Computed values

Task: estimate the LAK on r2SCAN geometries result for an O atom (bonded to 1 In, 1 Ga and 2 Zn at 1.83 to 2.23 Å) in glassy InGaZnO₄ (no defects, quench #8) (remark: such values missed their lab check; a learned potential made the glass).
Answer: ¹⁷O QCC (C_Q) 3.02 MHz